Calculated properties

Within DFT (PBEsol), ordered Mg₀.₅Zn₀.₅ (Amm2) is found to have an average nearest-neighbor distance around Mg (CN = 12) of 3.044 angstrom.